* SrScGa2Al2 intermetallic (P-3m1): r2SCAN meta-GGA magnitude of e²qQ/h at the Ga site 20.4 MHz, highest NQR transition frequency for Ga 10.2 MHz, Al-site Vzz 2.19 ×10²¹ V/m², η of the EFG at Al 0.00, magnitude of e²qQ/h at the Al site 7.78 MHz, highest NQR transition frequency for Al 2.33 MHz